Calculated properties

Compound, Space group, Case, Method, Remark, Isotropic ⁹¹Zr hyperfine coupling a [MHz]
monoclinic zirconium oxide, -, "Ge substituting for Zr, charge +1, spin 1/2, about C1 symmetry, nucleus: Zr with 7 O at 2.02 to 2.29 Å, 2.14 Å from the atom with the most spin", HSE06, the isotropic part is numerically unsure by about 3 MHz; the isotropic part lacks core polarization, 12.5
monoclinic HfZrO4 (HZO), #7, "C substituting for O, polar orthorhombic phase, Hf and Zr in alternate (001) planes, charge +1, spin 1/2, on the O site with 2 Hf and 2 Zr at a mean 2.19 Å, about C1 symmetry, nucleus: Zr with 7 O at 2.04 to 2.27 Å, 4.52 Å from the atom with the most spin", DD-PBE0 on HSE06 geometries, this charge is never the stable one; the isotropic part is numerically unsure by about 3 MHz; the isotropic part lacks core polarization, -7.70